Computed values

reaction Ru(C2H5)Cp(CO)2* → Ru(C2H5)Cp(CO)* + CO* on Ru(10-15) precovered with 4.1 C2H5 per nm², slab area 1.69 × 10⁻¹⁴ cm² per cell; RPBE//rev-vdW-DF2 (remark: it binds differently on the clean surface); transition-state destabilization relative to the clean surface, both energies referenced to the gas (positive = less stable) 2.02 eV
the reaction SiHCl3* → SiCl3* + H* on Si-terminated PtSi(011) (axes b < a < c) precovered with 5.1 F per nm², 1.58 nm² cell; RPBE//rev-vdW-DF2 (remark: it binds differently on the clean surface); transition-state destabilization relative to the clean surface, both energies referenced to the gas (positive = less stable) 1.02 eV
reaction Ir(MeCp)(chd)* → Ir(MeCp)* + chd* on Ir(211) precovered with 1.6 (MeCp) per nm², 1.82 nm² cell, chd: 1,3-cyclohexadiene; rev-vdW-DF2 (remark: this method missed its lab check on clean surfaces' barriers; the clean surface's value is doubtful); transition-state destabilization relative to the clean surface, both energies referenced to the gas (positive = less stable) 2.51 eV
bond scission in Mo(CH2CHCH2)4* to give Mo(CH2CHCH2)3* and CH2CHCH2* on Mo(110) with a pre-existing NH adlayer of density 9.1 nm⁻², slab area 1.75 × 10⁻¹⁴ cm² per cell; rev-vdW-DF2 (remark: this method missed its lab check on clean surfaces' barriers; the layer has a lower arrangement that the search missed; it binds differently on the clean surface); transition-state destabilization relative to the clean surface, both energies referenced to the gas (positive = less stable) 0.97 eV
RuCl2(CO)3(ads) → RuCl2(CO)2(ads) + CO(ads) on the Al-terminated (100) surface of RuAl at a C2H5 precoverage of 3.7 nm⁻², slab area 1.07 × 10⁻¹⁴ cm² per cell; r2SCAN+rVV10//rev-vdW-DF2 (remark: the same calculation in rev-vdW-DF2 missed its lab check on clean surfaces' barriers; it binds differently on the clean surface); transition-state destabilization relative to the clean surface, both energies referenced to the gas (positive = less stable) 1.02 eV
the reaction NbBr5* → NbBr4* + Br* on Si-terminated NbSi2(10-12) precovered with 7.8 Cl per nm², 1.53 nm² cell; rev-vdW-DF2 (remark: this method missed its lab check on clean surfaces' barriers; the layer has a lower arrangement that the search missed; the surface itself rearranges; the layer rearranges into a higher form than its reference, and a lower one may exist; it binds differently on the clean surface); transition-state destabilization relative to the clean surface, both energies referenced to the gas (positive = less stable) 2.87 eV
dissociation of adsorbed SiH2Cl2 into adsorbed SiHCl2 and H on the F-covered, Si-terminated Mo3Si(110) surface (14.8 F nm⁻²), slab area 1.35 × 10⁻¹⁴ cm² per cell; r2SCAN+rVV10//rev-vdW-DF2 (remark: the same calculation in rev-vdW-DF2 missed its lab check on clean surfaces' barriers; the layer has a lower arrangement that the search missed; the surface itself rearranges; counts from the reactant's rearranged layer; may include a further rebuilding of the surface; it binds differently on the clean surface); transition-state destabilization relative to the clean surface, both energies referenced to the gas (positive = less stable) 2.47 eV
splitting of surface-bound SiHCl3 into surface-bound SiHCl2 and Cl on the Co/Si-terminated (100) face of CoSi already carrying 4.3 PF3 adsorbates per square nanometer, slab area 1.17 × 10⁻¹⁴ cm² per cell; r2SCAN+rVV10//rev-vdW-DF2 (remark: the same calculation in rev-vdW-DF2 missed its lab check on clean surfaces' barriers; the saddle has no imaginary mode on a rigid slab; an earlier saddle may be higher; the slab's lower magnetic state isn't used; it binds differently on the clean surface); transition-state destabilization relative to the clean surface, both energies referenced to the gas (positive = less stable) 1.75 eV